Calculated properties

Calculations on In on P's site near the interface of Al2O3 on In-terminated InP(001) (7.8 Å into the InP from interface 2, the lower cation-terminated (001) face of InP against Al2O3, at a site bonded to 4 In) with HISS (remark: one site in one model; shallow levels aren't counted; includes a wider rearrangement of the stack; its depth differs with its charge) yield a stable charge state at the VBM of InP of 4 e and a most stable defect charge when the Fermi energy is at the bottom of the InP conduction band of -2 e.